DFT results

With PBEsol on r2SCAN+rVV10 geometries, we obtain for a vacuum-separated Hf$_{0.5}$Zr$_{0.5}$O$_2$ (001) slab containing 6 cation layers and constructed from the monoclinic structure (space group P21/c) (Hf and Zr in alternate planes, 2×1 cell, bare, doped with 2 La for Hf and 1 O vacancy per 53 Å² cell, dopants in the second cation layer at the face with the lower vacuum level before doping) (remark: not checked against measurements; the doped film is only metastable) an E$_{sol}$ (from h-La$_2$O$_3$, releasing m-HfO$_2$) of 0.455 eV per La and a Δ(ΔE$_{vac}$) on doping (higher minus lower vacuum-level face of the undoped film) of 0.77 eV.